Calculated properties

Crystal  Symmetry  Case  Theory  Remark  Result
ZrNb2Mo2  Cmcm  -  PET-MAD-S 1.6 (machine-learned potential)  -  E_f -0.04 eV per atom
Ge₂SbS₃  P1̄  Te replacing Sb (Te(Sb)), 1 in 6  mBEEF  -  electronic DOS in a window of about ±0.4 eV centered on the Fermi energy 0.174 states/eV per atom
Ge4Si  I41/amd  neutral Si vacancy, 50-atom cell, Si-rich  MACE-MPA-0 (machine-learned potential)  -  defect formation energy 1.86 eV
Ir₅InAl₄(101) surface  P4/mmm  8.8 Å film  PBEsol  -  electronic DOS in a window of about ±0.2 eV centered on the Fermi energy 0.481 states/eV per atom
VCo₅Cu₂  I4/mmm  -  PET-OMat-S (machine-learned potential)  -  volume per atom 11.2 A^3/atom
Ti4AlGeC2  P-6m2  neutral Al-on-Ti antisite (site 1 of 2), 32-atom cell, from the pure elements  MACE-MPA-0 (machine-learned potential)  -  defect formation energy 1.70 eV
BaGa₂Al₄(100) surface  Cmmm  9.0 Å film  MGGAC  -  vacuum work function 3.66 eV
Hf₄BiAsP₂  P6̄m2  -  r2SCAN  -  electronic DOS in a window of about ±0.2 eV centered on the Fermi energy 0.215 states/eV per atom
Zn₄Hg₄TeSSe₆  Pm  -  Stillinger-Weber (force field)  -  B0 62 GPa
CaMg₂Cu₂  C2/m  -  r2SCAN  -  electronic DOS in a window of about ±0.4 eV centered on the Fermi energy 0.428 states/eV per atom
RhHg₂  P4/mmm  neutral Rh vacancy (V(Rh)), 24-atom cell, Rh-rich  r2SCAN  -  defect formation energy 0.63 eV
TaNb₄VC₃  P3m1  neutral Ta-on-vanadium antisite defect (Ta(V)), 36-atom cell  TM  -  electronic DOS in a window of about ±0.4 eV centered on the Fermi energy 0.454 states/eV per atom
CuAgZnZrSe4  C2  -  PBEsol  -  median optical transition energy 3.468 eV; mixing enthalpy with respect to Fmm2 Cu₂ZnZrSe₄ and Fmm2 Ag₂ZnZrSe₄ -1.503 meV/atom
TiTaMo₃(010) surface  Fmm2  9.1 Å film  r²SCAN+SOC  -  vacuum work function 4.66 eV
Nb₃Si₂  P4/mbm  Zn replacing Nb (Zn(Nb)) (6-fold site), 1 in 18  rev-vdW-DF2  doubtful: it includes the strain energy of another functional's geometry  substitutional energy 2.33 eV
rock-salt MgSe  Fm3̄m  Sb replacing Mg (Sb(Mg)), 1 in 27  r²SCAN+D3(BJ)  -  total spin magnetic moment of the cell 0.983 μB; maximum spin magnetic moment on a single atom 0.323 μB
Mn₂Co₃Ga  P3̄m1  Al replacing Ga (Al(Ga)), 1 in 6  HSE06  doubtful: the cell isn't fully relaxed  electronic DOS in a window of about ±0.4 eV centered on the Fermi energy 0.476 states/eV per atom; spin polarization near EF -43.30 %; total spin magnetic moment of the cell 75.17 μB; maximum spin magnetic moment on a single atom 3.889 μB
Zr₂NiGe₂  C2/m  -  OFR2  -  electronic DOS in a window of about ±0.4 eV centered on the Fermi energy 0.520 states/eV per atom
AuSn3Sb  P21/c  (010) surface, 4.5 Å film  r2SCAN  -  specific surface energy 0.34 J/m2
Fe₃Co₄Pt  I4/mmm  -  HSEsol  -  electronic DOS in a window of about ±0.4 eV centered on the Fermi energy 0.377 states/eV per atom; spin polarization near EF -42.09 %; maximum spin magnetic moment on a single atom 3.414 μB
Y₃AuZn₂  P3̄m1  -  r²SCAN+SOC  doubtful: it includes the strain energy of another functional's geometry  E_f -0.60 eV per atom
Zr5TiZn6  Cmmm  (010) surface, 13.8 Å film  BEEF-vdW  -  vacuum work function 4.08 eV
LiBa2CuP2  P-6m2  (11-20) surface, 8.6 Å film  LDA  doubtful: it includes the strain energy of another functional's geometry  specific surface energy 0.77 J/m2
Cs₂VOF₅(100) surface  I4mm  12.4 Å film  PBEsol  -  valence band maximum below the vacuum level 7.57 eV